{"compound": "FeAlTiO5", "space_group": "Cmc21", "system": "ion: Li, by: interstitial, directions: 1", "method": "a search for hops corrected in HSE06 (with a learned potential, which alone relaxed some or all structures)", "HSE06 diffusion barrier for interstitial lithium along the most favourable path [eV]": 0.579}
{"compound": "Cu₈Ga₇WO₁₆", "space_group": "P1", "method": "r²SCAN", "ρ [g/cm³]": 6.35, "energy above the convex hull of competing phases [meV per atom]": 295, "cohesive energy [eV atom⁻¹]": 4.53, "electronic DOS g(E_F) [per eV per atom]": 0.15}
{"compound": "1:2 ordered perovskite Ba₃ZnTa₂O₉", "method": "r²SCAN", "E_f [eV atom⁻¹]": -3.1}
{"compound": "BaY₂NiO₅", "space_group": "Immm", "system": "(013) face", "method": "HSE06, as a correction to r2SCAN+U+rVV10", "remark": "from the mean of two faces 0.6 eV apart; about 1.0 eV more on a face of like energy", "ionization energy I from DFT-HSE06 [eV]": 5.09, "depth of the HSE06 conduction band edge below the vacuum level at the most stable surface [eV]": 1.48}